DFT results

Ti incorporated on the Nb sublattice (site 3 of 3) in Nb$_{3}$CaO$_{8}$ [P1] (1 in 9) was studied in r2SCAN meta-GGA, where its lattice parameter a equals 3.896 Å, its length of lattice vector b equals 6.843 Å, its lattice constant c equals 6.948 Å, its average distance from the dopant site to its 6 nearest neighbors equals 2.022 Å and its per-atom volume change ΔV/V$_{0}$ equals -0.887 %. Within PET-MAD-S 1.6 (machine-learned potential), ordered Rb$_{0.5}$K$_{0.5}$C [Pnma] is found to have a shear modulus (VRH average) of 9.90 GPa, a VRH Young's modulus of 25.64 GPa, a polycrystalline Poisson's ratio ν (Hill average) of 0.294, a polycrystalline P-wave velocity of 3.750 km s⁻¹, a transverse elastic wave velocity in the polycrystal of 2.025 km s⁻¹ and a Debye temperature Θ$_{D}$ from the average sound velocity of 228.5 K. The (100) surface of Ni$_{3}$Rh [I4/mmm] (7.1 Å film) was studied in r2SCAN meta-GGA, where its mean density of states in a window of roughly ±0.2 eV centred on E$_{F}$ equals 1.132 states/eV per atom, its spin polarization around the Fermi energy equals -73.88 % and its maximum local spin moment equals 1.079 μB. Within DFT-LDA, a neutral Pt vacancy (site 2 of 4) in Pt$_{4}$SSe$_{2}$Te$_{5}$ [P3m1] (36-atom cell, from the pure elements) (remark: doubtful: it includes the strain energy of another functional's geometry) is found to have a defect formation enthalpy ΔH$_{f}$ of 1.89 eV. Ga incorporated on the Zn sublattice in chalcopyrite ZnGeP$_{2}$ (1 in 10) was studied in SOGGA11, where its theoretical largest energy gap near the Fermi level equals 0.838 eV and its theoretical highest occupied to lowest unoccupied eigenvalue gap equals 0.000 eV. Experimentally, undoped ZnGeP2 (chalcopyrite, I-42d) has a band gap of 2.2 eV (298 K). The (110) surface of LaMg$_{5}$Ba$_{4}$ [P4/mmm] (11.8 Å film) was studied in r2SCAN+SOC (remark: doubtful), where its mean density of states in a window of roughly ±0.2 eV centred on E$_{F}$ equals 1.130 states/eV per atom. W incorporated on the Rh sublattice (12-fold site) in Al$_{5}$Rh$_{2}$ [P6$_{3}$/mmc] (1 in 8) was studied in BLYP, where its mean density of states in a window of roughly ±0.4 eV centred on E$_{F}$ equals 0.307 states/eV per atom. A neutral Ga vacancy (site 5 of 8) in a sheet of Ga4Te2SeS (32-atom cell, from the pure elements) was studied in r2SCAN meta-GGA, where its defect formation enthalpy ΔH$_{f}$ equals 2.56 eV. Within HSE06 hybrid DFT, the (001) surface of Co8Al [I4/mmm] (3.5 Å film) (remark: doubtful: the cells may be in different spin or electronic states, so their differences needn't come from the stated change) is found to have a vacuum work function of 4.21 eV. The (110) surface of AgCu9 [Pmmm] (6.3 Å film) was studied in EAM (force field), where its surface energy γ equals 1.17 J/m². Within r2SCAN+SOC, CrAgTe$_{2}$ [R-3m] is found to have a mean density of states in a window of roughly ±0.2 eV centred on E$_{F}$ of 0.122 states/eV per atom, a maximum local spin moment of 3.292 μB and a largest absolute orbital contribution to an atom's magnetic moment of 0.036 μB. A neutral Al-on-Au antisite defect in AlAgAu$_{2}$ [P4/mmm] (32-atom cell, from the pure elements) was studied in r2SCAN meta-GGA, where its defect formation enthalpy ΔH$_{f}$ equals 0.45 eV. Fe incorporated on the Mn sublattice (14-fold site) in NiCo$_{5}$Mn$_{4}$ [P4/mmm] (25% Fe) was studied in DFT (PBEsol), where its mean density of states in a window of roughly ±0.4 eV centred on E$_{F}$ equals 1.123 states/eV per atom, its spin polarization around the Fermi energy equals 4.76 %, its M$_{tot}$ per cell equals 18.14 μB and its maximum local spin moment equals 2.722 μB. Within DFT (PBEsol), the (010) surface of Al$_{2}$GaPSb$_{2}$ [Cm] (10.5 Å film) is found to have a surface energy γ of 0.65 J/m². Within r2SCAN meta-GGA, P incorporated on the Mg sublattice in CaTi2O4-type Al$_{2}$MgO$_{4}$ (16.7% P) is found to have a M$_{tot}$ per cell of 1 μB and a maximum local spin moment of 0.268 μB. Within r2SCAN meta-GGA, the (11-20) surface of Ga$_{2}$In$_{2}$BAs$_{5}$ [R3m] (8.0 Å film) is found to have an E$_{vac}$ − E$_{VBM}$ of 5.05 eV.